Computed values

| Crystal | Space group | System | Functional | Surface energy γ [J/m^2] |
|---|---|---|---|---|
| tetragonal PdTl2 | I4/mcm | (101) facet, film thickness 6.5 Å | DFT (PBEsol) | 0.64 |
| tetragonal Ta5WRu4 | P4/mmm | (110) facet, film thickness 9.0 Å | DFT (PBEsol) | 2.49 |